Calculated properties

Within PBEsol on HSE06 geometries, the (V$_{\mathrm{Al}}$–Ge$_{\mathrm{Al}}$) defect complex in wurtzite aluminium nitride (P6$_3$mc) (+1 charge state, S = 3/2, symmetry close to Cs) is found to have a total spin-up minus spin-down population of the Al atoms of 0.06 electrons, a total spin-up minus spin-down population of the Ge atoms of 0.00 electrons and a total spin-up minus spin-down population of the N atoms of 2.94 electrons.